When an ordered monolayer of the amine C6H7N (R-NH2 → RNH2*, R = phenyl) on (111) face of bare palladium (molecular coverage 4.36 nm⁻², 2 per periodic cell) is calculated with BEEF-vdW on rev-vdW-DF2 geometries (remark: not checked against measurements; r2SCAN+rVV10's magnetism here may be an artefact), the work function of the surface without the monolayer is 5.47 eV.